Simulation summary

1. substitutional N at the O site in low-density amorphous InGaZnO4 (ρ = 5.24 g/cm³), charge 0, with N bonded to Zn at 1.94 Å, Zn at 1.96 Å, In at 2.08 Å, In at 2.15 Å: r2SCAN meta-GGA (remark: a learned potential made the glass) Bader charge of that N -1.31 e